Computed values

Crystal  Symmetry  Case  Method  Remark  Result
CoSe2 (cobalt diselenide)  P-3m1  atomically thin sheet, 2 layers  PBEsol+DMFT  -  maximum dynamically screened moment of a d shell in the paramagnetic state 0.146 Bohr magnetons; highest instantaneous on-site magnetic moment of the d electrons 1.362 Bohr magnetons; ratio of the quasiparticle effective mass to the band mass 1.212
Ta2MnCuPt12  I4/mmm  -  PBEsol+DMFT  -  maximum dynamically screened moment of a d shell in the paramagnetic state 4.095 Bohr magnetons; highest instantaneous on-site magnetic moment of the d electrons 4.175 Bohr magnetons
CoPtNi2Al4  P4mm  (110) slab, 6.1 Å film  PBEsol+DMFT  -  maximum dynamically screened moment of a d shell in the paramagnetic state 0.484 Bohr magnetons; highest instantaneous on-site magnetic moment of the d electrons 1.422 Bohr magnetons; ratio of the quasiparticle effective mass to the band mass 1.516
BaCu4O4  P4/nbm  La substituting for Ba (La_Ba), 1 in 4  PBEsol+DMFT  -  maximum dynamically screened moment of a d shell in the paramagnetic state 0.009 Bohr magnetons; highest instantaneous on-site magnetic moment of the d electrons 0.331 Bohr magnetons
Mg4Ta3MnN8  R-3m  -  PBEsol+DMFT  -  maximum dynamically screened moment of a d shell in the paramagnetic state 4.564 Bohr magnetons; highest instantaneous on-site magnetic moment of the d electrons 4.613 Bohr magnetons
InMnF3  Ama2  -  PBEsol+DMFT  not the ground state  maximum dynamically screened moment of a d shell in the paramagnetic state 4.901 Bohr magnetons; highest instantaneous on-site magnetic moment of the d electrons 4.911 Bohr magnetons
L12 ScRh3  -  -  PBEsol+DMFT  -  maximum dynamically screened moment of a d shell in the paramagnetic state 0.082 Bohr magnetons; highest instantaneous on-site magnetic moment of the d electrons 1.238 Bohr magnetons; ratio of the quasiparticle effective mass to the band mass 1.157
Sc2MnTiO6  R3  -  PBEsol+DMFT  -  maximum dynamically screened moment of a d shell in the paramagnetic state 4.788 Bohr magnetons; highest instantaneous on-site magnetic moment of the d electrons 4.810 Bohr magnetons
A15 Mo3Ge  Pm-3n  W substituting for Mo (W_Mo), 4.17% W  PBEsol+DMFT  -  maximum dynamically screened moment of a d shell in the paramagnetic state 0.078 Bohr magnetons; highest instantaneous on-site magnetic moment of the d electrons 1.749 Bohr magnetons
MnAl  Pmma  (100) surface, 8.5 Å film  PBEsol+DMFT  -  maximum dynamically screened moment of a d shell in the paramagnetic state 2.819 Bohr magnetons; highest instantaneous on-site magnetic moment of the d electrons 3.147 Bohr magnetons
Sc3Ru2In3  P31m  neutral In interstitial, 24-atom cell  PBEsol+DMFT  -  maximum dynamically screened moment of a d shell in the paramagnetic state 0.099 Bohr magnetons; highest instantaneous on-site magnetic moment of the d electrons 1.460 Bohr magnetons
Sc2Rh4ZnSn  R-3m  Al substituting for Zn (Al_Zn), 1 in 4  PBEsol+DMFT  -  maximum dynamically screened moment of a d shell in the paramagnetic state 0.048 Bohr magnetons; highest instantaneous on-site magnetic moment of the d electrons 1.158 Bohr magnetons
Sr3Cr2O8  C2  (100) slab, 8.6 Å film  PBEsol+DMFT  -  maximum dynamically screened moment of a d shell in the paramagnetic state 1.837 Bohr magnetons; highest instantaneous on-site magnetic moment of the d electrons 2.240 Bohr magnetons
CaCoCuGe2  I-4m2  -  PBEsol+DMFT  -  maximum dynamically screened moment of a d shell in the paramagnetic state 0.445 Bohr magnetons; highest instantaneous on-site magnetic moment of the d electrons 1.435 Bohr magnetons
CdCN2 (cadmium carbodiimide)  R-3m  Mn substituting for Cd (Mn_Cd), 1 in 13  PBEsol+DMFT  -  maximum dynamically screened moment of a d shell in the paramagnetic state 4.782 Bohr magnetons; highest instantaneous on-site magnetic moment of the d electrons 4.805 Bohr magnetons
Nb4W2Mo3  P-3m1  Sc substituting for Nb (Sc_Nb) (14-fold site), 1 in 16  PBEsol+DMFT  -  maximum dynamically screened moment of a d shell in the paramagnetic state 0.075 Bohr magnetons; highest instantaneous on-site magnetic moment of the d electrons 1.756 Bohr magnetons
Sc12FeAl3  P4/mmm  -  PBEsol+DMFT  -  maximum dynamically screened moment of a d shell in the paramagnetic state 1.854 Bohr magnetons; highest instantaneous on-site magnetic moment of the d electrons 2.421 Bohr magnetons
CoPt4  I4/mmm  -  PBEsol+DMFT  -  maximum dynamically screened moment of a d shell in the paramagnetic state 1.443 Bohr magnetons; highest instantaneous on-site magnetic moment of the d electrons 1.845 Bohr magnetons
FeCo4Pt  P6/mmm  (10-10) slab, 3.5 Å film  PBEsol+DMFT  -  maximum dynamically screened moment of a d shell in the paramagnetic state 2.669 Bohr magnetons; highest instantaneous on-site magnetic moment of the d electrons 2.847 Bohr magnetons
ZrMn6AlIn3Sn2  P-6m2  -  PBEsol+DMFT  -  maximum dynamically screened moment of a d shell in the paramagnetic state 3.239 Bohr magnetons; highest instantaneous on-site magnetic moment of the d electrons 3.466 Bohr magnetons
ordered Ta0.875Nb0.125C  R-3m  Cl substituting for C (Cl_C) (site 1 of 4), 12.5% Cl  PBEsol+DMFT  -  maximum dynamically screened moment of a d shell in the paramagnetic state 0.000 Bohr magnetons; highest instantaneous on-site magnetic moment of the d electrons 1.665 Bohr magnetons
HfVGa  P4/nmm  (100) slab, 3.7 Å film  PBEsol+DMFT  -  maximum dynamically screened moment of a d shell in the paramagnetic state 0.754 Bohr magnetons; highest instantaneous on-site magnetic moment of the d electrons 2.098 Bohr magnetons; ratio of the quasiparticle effective mass to the band mass 1.349
double perovskite Ba2CoMoO6  -  -  PBEsol+DMFT  -  maximum dynamically screened moment of a d shell in the paramagnetic state 2.839 Bohr magnetons; highest instantaneous on-site magnetic moment of the d electrons 2.877 Bohr magnetons
TaWSSe3  Cm  Nb substituting for Ta (next to 1 S and 5 Se), 1 in 4  PBEsol+DMFT  -  maximum dynamically screened moment of a d shell in the paramagnetic state 0.260 Bohr magnetons; highest instantaneous on-site magnetic moment of the d electrons 1.710 Bohr magnetons
Hf6PdAs2  P31m  neutral vacancy on the As sublattice (V_As), 27-atom cell  PBEsol+DMFT  -  maximum dynamically screened moment of a d shell in the paramagnetic state 0.011 Bohr magnetons; highest instantaneous on-site magnetic moment of the d electrons 0.891 Bohr magnetons
Nb4N5  I4/m  -  PBEsol+DMFT  -  maximum dynamically screened moment of a d shell in the paramagnetic state 0.046 Bohr magnetons; highest instantaneous on-site magnetic moment of the d electrons 1.551 Bohr magnetons; ratio of the quasiparticle effective mass to the band mass 1.074
MgNi4O8  R-3m  -  PBEsol+DMFT  not the ground state  maximum dynamically screened moment of a d shell in the paramagnetic state 1.813 Bohr magnetons; highest instantaneous on-site magnetic moment of the d electrons 1.868 Bohr magnetons
Ba2NiSbO6  Fm-3m  -  PBEsol+DMFT  -  maximum dynamically screened moment of a d shell in the paramagnetic state 0.704 Bohr magnetons; highest instantaneous on-site magnetic moment of the d electrons 1.412 Bohr magnetons; ratio of the quasiparticle effective mass to the band mass 2.502
Fe3Pd5  P4/mmm  -  PBEsol+DMFT  -  maximum dynamically screened moment of a d shell in the paramagnetic state 2.835 Bohr magnetons; highest instantaneous on-site magnetic moment of the d electrons 2.977 Bohr magnetons
kieserite-type H2MnSeO5  -  -  PBEsol+DMFT  not the ground state  maximum dynamically screened moment of a d shell in the paramagnetic state 4.847 Bohr magnetons; highest instantaneous on-site magnetic moment of the d electrons 4.862 Bohr magnetons
Ir3Co  P-6m2  (11-20) slab, 5.4 Å film  PBEsol+DMFT  -  maximum dynamically screened moment of a d shell in the paramagnetic state 1.411 Bohr magnetons; highest instantaneous on-site magnetic moment of the d electrons 1.830 Bohr magnetons; ratio of the quasiparticle effective mass to the band mass 2.109
BaCuMnSe3  Cmcm  (110) surface, 7.6 Å film  PBEsol+DMFT  -  maximum dynamically screened moment of a d shell in the paramagnetic state 4.154 Bohr magnetons; highest instantaneous on-site magnetic moment of the d electrons 4.240 Bohr magnetons